rhombohedral Sr<sub>2</sub>NF (R-3m, No. 166)
functional: AFQMC
crystal binding energy relative to isolated atoms: 4.272 eV atom⁻¹

orthorhombic ScAgAlSn (Pmmm, No. 47)
functional: DFT-PBEsol
enthalpy of formation: -0.42 eV atom⁻¹